Formula & Symmetry & Case & Theory & Remark & Result \\
\hline
coherent Si$_{0.5}$Ge$_{0.5}$/Si(001) heterostructure with Si$_{0.5}$Ge$_{0.5}$ strained to the substrate & - & Ge atom (bonded to 2 Ge at 2.45 to 2.46 Å and 1 Si at 2.52 Å; 2.1 Å from the defect's centre; 6.3 Å into the Si0.5Ge0.5 from the interface) at a Ge vacancy (charge 0; 7.8 Å into the Si0.5Ge0.5 from the interface) in a stack & r2SCAN ΔSCF on HSE06 geometries & atoms' shifts narrowly missed their lab check; one small model of the interface & core-level Ge 2p binding-energy shift (relative to the same atom without the defect) -0.18 eV \\
germanium-I & - & Sb on a lattice site adjacent to Sn on a lattice site, at the measured lattice, charge +1, atom: Ge with 3 Ge at 2.44 to 2.45 Å and 1 Sb at 2.61 Å, 2.6 Å from the defect & r2SCAN ΔSCF & such values missed their lab check; one k-point can split like atoms by about 0.3 eV & core-level Ge 2p binding-energy shift (relative to the perfect crystal) 0.42 eV; initial-state part of the Ge 2p shift (relative to the perfect crystal) 0.43 eV; final-state (screening) part of the Ge 2p shift (relative to the perfect crystal) -0.01 eV \\
wurtzite aluminium nitride & - & Ge incorporated on the Al sublattice adjacent to Sc incorporated on the Al sublattice, charge +1, atom: Ge with 4 N at 1.85 to 1.89 Å, part of the defect & HSE06 ΔSCF on r2SCAN geometries & such values missed their lab check & core-level Ge 2p binding-energy shift (relative to Ge on Al's site at charge +1) -0.06 eV \\
argutite (germanium(IV) oxide) & - & Os incorporated on the Ge sublattice, charge +2, atom: Ge with 6 O at 1.83 to 1.98 Å, 3.5 Å from the defect & PBEsol ΔSCF on r2SCAN geometries & such values missed their lab check & core-level Ge 2p binding-energy shift (relative to the perfect crystal) 0.65 eV \\
monoclinic zirconium(IV) oxide & P2$_1$/c, no. 14 & Ge incorporated on the Zr sublattice adjacent to Hf incorporated on the Zr sublattice, charge -2, atom: Ge with 3 O at 1.94 to 2.03 Å, part of the defect & r2SCAN ΔSCF & such values missed their lab check & core-level Ge 2p binding-energy shift (relative to Ge on Zr's site at charge 0) -2.19 eV; initial-state part of the Ge 2p shift (relative to Ge on Zr's site at charge 0) -2.20 eV; final-state (screening) part of the Ge 2p shift (relative to Ge on Zr's site at charge 0) 0.01 eV \\